{"formula": "Hf(OMe)4 adsorbed on α-cristobalite SiO2(101) with 2.4 OSiMe3 and 2.4 OH per nm²", "case": "coverage 0.61 per nm², intact", "xc": "RPBE-D3//r2SCAN+rVV10", "remark": "not checked against measurements; one of several forms of this termination; counts from the monomer, though the vapour can be largely dimers", "adsorbate binding energy E_b (more negative = stronger binding) [eV]": -0.87}
{"formula": "Zr(OEt)4 adsorbed on hydroxylated α-Al2O3(0001), with 15.3 bridging OH per nm²", "case": "coverage 0.73 per nm², intact", "xc": "r2SCAN+rVV10", "remark": "not checked against measurements; counts from the monomer, though the vapour can be largely dimers", "adsorbate binding energy E_b (more negative = stronger binding) [eV]": -1.97}
{"formula": "AlMeCl2 adsorbed on Si(100)-(2×1), with one OH and one H on each dimer, and every OH on the same side of the row", "case": "coverage 0.85 per nm², intact", "xc": "rev-vdW-DF2//r2SCAN+rVV10", "remark": "not checked against measurements; counts from the monomer, though the vapour can be largely dimers", "adsorbate binding energy E_b (more negative = stronger binding) [eV]": -1.68}
{"formula": "SiH3(NMe2) adsorbed on fluorinated monoclinic HfO2(-111), with 18.3 F per nm²", "case": "coverage 0.76 per nm², intact", "xc": "ωB97M-V//r2SCAN+rVV10", "remark": "not checked against measurements; the surface is metastable, as it has a lower form; a bond of the surface opens", "adsorbate binding energy E_b (more negative = stronger binding) [eV]": -1.02}
{"formula": "H2 on Mo(321) with 16.2 preadsorbed Si atoms per nm²", "case": "1.11 nm² cell", "xc": "RPBE//rev-vdW-DF2", "remark": "the same calculation in rev-vdW-DF2 missed its lab check on clean surfaces", "adsorption energy ΔE_ads (exothermic negative) [eV]": 0.04}
{"formula": "RuO2 adsorbed on the Ru (10-15) facet", "xc": "rev-vdW-DF2", "remark": "this method missed its lab check", "adsorption energy ΔE_ads (exothermic negative) [eV]": -6.56, "E_f [reference phases: Ru(s), H2O(g), H2(g)] [eV]": -0.53}
{"formula": "TaF5 adsorbed on bare RuAl(110)", "case": "coverage 1.00 per nm², intact", "xc": "rev-vdW-DF2", "remark": "the same calculation in r2SCAN+rVV10 missed its lab check; counts from the monomer, though the vapour can be largely dimers", "adsorbate binding energy E_b (more negative = stronger binding) [eV]": -1.35}
{"formula": "ZnEt2 adsorbed on β-Si3N4(0001) with 6.0 F and 6.0 NH per nm²", "case": "coverage 0.67 per nm², intact", "xc": "ωB97M-V//r2SCAN+rVV10", "remark": "not checked against measurements", "adsorbate binding energy E_b (more negative = stronger binding) [eV]": -0.59}
{"formula": "MoO2Cl2* on bixbyite Y2O3(111) fluorinated with 3.1 bridging F per nm²", "case": "coverage 0.52 per nm², intact", "xc": "HSE06-D3//r2SCAN+rVV10", "remark": "not checked against measurements; at best metastable, as a reacted form is lower in r2SCAN+rVV10", "adsorbate binding energy E_b (more negative = stronger binding) [eV]": -2.65}
{"formula": "CoCp2 adsorbed on bare C54-TiSi2(001)", "case": "coverage 0.64 per nm², intact", "xc": "r2SCAN+rVV10", "remark": "not checked against measurements; partly dissociated, with a bond stretched by over 18%; the thin slab distorts; the surface is metastable, as it has a lower form", "adsorbate binding energy E_b (more negative = stronger binding) [eV]": -2.81}